crystal & symmetry & theory & result \\
\hline
AuCu$_2$GaLu$_4$ & #166 & MACE-MPA-0 (machine-learned potential) & VRH shear modulus G 43.00 GPa; modulus of elasticity (Hill average) 109.2 GPa; elastic stiffness constant C$_{11}$ 136.2 GPa; elastic stiffness constant C$_{12}$ 49.89 GPa; elastic stiffness constant C$_{13}$ 48.00 GPa; elastic stiffness constant C$_{33}$ 145.7 GPa \\
La$_5$Sb$_6$Y & #12 & TM & calculated band-gap energy 0.0 eV \\